Calculated properties

According to HSE06 on r2SCAN geometries, an O atom (bonded to 2 In and 3 Zn at 1.99 to 2.29 Å) in amorphous In-Zn oxide (In:Zn = 1:2) (defect-free, quenched sample 4) (remark: such values missed their lab check; a learned potential made the glass) has a quadrupole coupling C_Q of ¹⁷O of -2.66 MHz.
At the HSE06 on r2SCAN geometries level, an In atom (bonded to 6 O at 2.05 to 2.34 Å) in amorphous In-Ga-O with In:Ga = 3:1 (no defects, quench #5) (remark: such values missed their lab check, which had only other elements; a learned potential made the glass) shows a quadrupole coupling C_Q of ¹¹⁵In of -146 MHz.
According to r2SCAN+rVV10//rev-vdW-DF2, the reaction BH2OC(CH3)(CHC(CH3)(O))* → BHOC(CH3)(CHC(CH3)(O))* + H* on Rh(100) (remark: not checked against measurements; a lower, chelated state may have been missed; a bond is so stretched that an adsorbate may be little more than its pieces) has a reaction energy (each species adsorbed separately) of -0.49 eV.
At the RPBE level, Ni diffusing along the (10-12)[1-210] STGB of hcp Ru (remark: the same calculation in r2SCAN missed its lab check; may depend on the cell's width) shows an activation energy in the easiest direction minus the bulk's of -0.83 eV and an activation energy in the easiest direction minus the bulk's, plus the segregation energy of -1.31 eV.